Simulation summary

## monoclinic Al₅Ag₃ (Cm)
r2SCAN meta-GGA results
lattice parameter a: 17.91 angstrom
cell parameter along the b axis: 2.923 angstrom
c lattice constant: 5.017 angstrom
ρ: 5.826 g/cm³
⟨dNN⟩: 2.743 angstrom
conventional-cell β: 95.38 °

## monoclinic Sc₄GeO₈ (C2/m), (1 0 0)-oriented surface, 15.1-Å-thick slab
DFT-LDA results
CBM depth below vacuum: 5.3 eV